DFT results

- MnF$_{2}$ (Pbcn, No. 60): hybrid DFT (HSE06) calculated least direct gap 5.03 eV; vs measured: MnF2 (rutile, P42/mnm): band gap = 9.0 eV
- MnTi2GeO6 (R3): hybrid DFT (HSE06) calculated least direct gap 2.46 eV
- SrFe(TeO$_{3}$)$_{2}$ (C2/c, No. 15): hybrid DFT (HSE06) calculated least direct gap 2.75 eV, calculated band gap with spin-orbit coupling 2.73 eV
- C$_{6}$H$_{6}$FN (Pca2$_{1}$, No. 29): hybrid DFT (HSE06) calculated least direct gap 3.63 eV, calculated band gap with spin-orbit coupling 3.63 eV
- K$_{3}$TlY$_{2}$O$_{6}$ (C2/m, No. 12): hybrid DFT (HSE06) calculated least direct gap 3.50 eV, calculated band gap with spin-orbit coupling 3.43 eV, calculated least direct gap with spin-orbit coupling 3.49 eV
- CaYb$_{2}$O$_{4}$ (Pnma, No. 62): hybrid DFT (HSE06) calculated least direct gap 4.67 eV
- NaLiCu2I4 (I-42m): hybrid DFT (HSE06) calculated least direct gap 3.43 eV, calculated band gap with spin-orbit coupling 3.21 eV, calculated least direct gap with spin-orbit coupling 3.21 eV
- Tl2AgPbBr5 (Cmc21): r²SCAN+rVV10 calculated least direct gap 2.60 eV, calculated band gap with spin-orbit coupling 2.20 eV
- ordered Rb$_{0.5}$K$_{0.5}$GaCl$_{4}$ (R$\bar{3}$, No. 148): hybrid DFT (HSE06) calculated least direct gap 6.15 eV, calculated band gap with spin-orbit coupling 6.12 eV
- Na$_{2}$ZnGeBr$_{6}$ (R3, No. 146): hybrid DFT (HSE06) calculated least direct gap 4.21 eV, calculated band gap with spin-orbit coupling 4.11 eV
- C$_{22}$H$_{24}$O$_{2}$ (P$\bar{1}$, No. 2): hybrid DFT (HSE06) calculated least direct gap 3.31 eV, calculated band gap with spin-orbit coupling 3.30 eV
- K$_{2}$PbTe$_{3}$O$_{12}$ (R$\bar{3}$m, No. 166): hybrid DFT (HSE06) calculated least direct gap 2.44 eV, calculated band gap with spin-orbit coupling 2.43 eV, calculated least direct gap with spin-orbit coupling 2.45 eV
- K2TeF6 (P31c): hybrid DFT (HSE06) calculated least direct gap 6.03 eV, calculated band gap with spin-orbit coupling 5.89 eV, calculated least direct gap with spin-orbit coupling 5.92 eV
- YbIn$_{2}$Se$_{4}$ (Cccm, No. 66): r²SCAN+rVV10 calculated least direct gap 0.06 eV, calculated band gap with spin-orbit coupling 0.00 eV
- CsNbS$_{6}$ (Cc, No. 9): hybrid DFT (HSE06) calculated least direct gap 2.74 eV, calculated band gap with spin-orbit coupling 2.65 eV
- Ag$_{2}$GeF$_{8}$ (C2/m, No. 12): hybrid DFT (HSE06) calculated least direct gap 2.69 eV